Computed values

RPBE on rescaled r²SCAN geometries run on Cu in No. 225, self-supporting film (orientation (111), thickness 0.62 nm), 3 layers of atoms, upper face decorated with ordered nitrogen adatoms (9 nm⁻²), J ∥ [101̄], T = 300 K (remark: not checked against measurements) finished: ballistic conductance per width = 5.30 G₀/nm, ballistic conductance per cross-sectional area = 0.645 ×10¹⁵ S/m², ratio to the bulk's ballistic conductance per area = 0.577, ratio to the bulk's conductivity (at the same constant relaxation time) = 0.301, ratio to the clean film's ballistic conductance (along the same crystal direction) = 0.532
DFT-r2SCAN run on Al₃Sc in No. 221, self-supporting film (orientation (111), thickness 3.07 nm), 13-monolayer film, J ∥ [101̄], 300 K (remark: not checked against measurements) finished: ballistic conductance per width = 14.9 G₀/nm, ballistic conductance per cross-sectional area = 0.377 ×10¹⁵ S/m², ratio to the bulk's ballistic conductance per area = 0.659, ratio to the bulk's conductivity (at the same constant relaxation time) = 0.459
DFT-r2SCAN run on TiAl in No. 123, self-supporting film (orientation (001), thickness 3.05 nm), indices of the four-atom cell, 15 atomic layers, both faces Al-terminated, 300 K, current along [1-10] (remark: not checked against measurements) finished: ballistic conductance per width (Fermi level shifted by -0.2 eV) = 30.7 G₀/nm, ballistic conductance per width (Fermi level shifted by -0.1 eV) = 29.3 G₀/nm, ballistic conductance per width (Fermi level shifted by +0.1 eV) = 25.8 G₀/nm, ballistic conductance per width (Fermi level shifted by +0.2 eV) = 24.0 G₀/nm
PBEsol on rescaled r²SCAN geometries run on RuAl in No. 221, self-supporting film (orientation (100), thickness 1.04 nm), 7 atomic layers, Al-terminated on both sides, ordered H adlayer of 5.6 atoms/nm² on the top surface, T = 300 K, transport along [010] (remark: not checked against measurements) finished: ballistic conductance per width = 10.6 G₀/nm, ballistic conductance per cross-sectional area = 0.790 ×10¹⁵ S/m², ratio to the bulk's ballistic conductance per area = 0.617, ratio to the bulk's conductivity (at the same constant relaxation time) = 0.498, ratio to the clean film's ballistic conductance (along the same crystal direction) = 0.980